First-principles data

Task: estimate the DFT (PBEsol) result for a slab model of the (100) surface of Mg2Zn2Al (about 13 Å thick (on the ordered crystal's own axes)).
Answer: work function 3.83 eV

Q: What does r2SCAN meta-GGA give for the (010) surface of Hf4O [Fdd2] (13.9 Å film)?
A: The work function is 3.42 eV.

Task: estimate the r2SCAN+SOC result for the (110) surface of RuPtZnAl [F-43m] (12.7 Å film).
Answer: work function 4.85 eV

Task: estimate the HSE06 hybrid DFT result for the (11-20) surface of CoAuIn3 [P3m1] (9.0 Å film).
Answer: work function 4.39 eV

Q: What does DFT (PBEsol) give for Sr2Pt2In (100) [C2/c] (9.9 Å film)?
A: The work function is 2.87 eV.

Q: What does vdW-DF3-opt2 give for ordered Sr0.5Ca0.5AuGa (11-20) [P-3m1] (9.1 Å film)?
A: The work function is 3.56 eV.

Task: estimate the DFT (PBEsol) result for a (100) film of CrP2 (about 7 Å thick, with Mo for the outermost Cr).
Answer: work function 4.55 eV

Task: estimate the HSE06 hybrid DFT result for La2FeGe4 (110) [Amm2] (7.6 Å film) (remark: doubtful).
Answer: work function 3.40 eV

Q: What does HSE06 hybrid DFT give for Au6Ag5Cu (001) [Immm] (12.1 Å film)?
A: The work function is 4.48 eV.

Q: What does DFT-LDA give for Cu3In2 (0001) [P-3m1] (10.8 Å film)?
A: The work function is 4.33 eV.

Task: estimate the BEEF-vdW result for BaPdSn3 (100) [I4mm] (9.8 Å film).
Answer: work function 3.88 eV

Q: What does SCAN+rVV10 give for Vac_{Nb}[0] in a sheet of NbSe2I2 (30-atom cell) (remark: doubtful)?
A: The work function is 5.42 eV.

Task: estimate the SOGGA result for ordered Ag3In0.5Al0.5 (11-20) [R-3] (11.5 Å film).
Answer: work function 4.15 eV

Task: estimate the r2SCAN meta-GGA result for WRuCu2Al6 (010) [Amm2] (6.4 Å film).
Answer: work function 4.57 eV

Task: estimate the r2SCAN+SOC result for LaN2 (110) [Fm-3m] (4.1 Å film) (remark: doubtful: the cells may differ in a second way, such as a distortion that only some of them made, so their differences needn't come from the stated change).
Answer: work function 2.97 eV

Q: What does rVV10 give for the (100) surface of TiRhCu2 [I4/mmm] (5.3 Å film)?
A: The work function is 4.73 eV.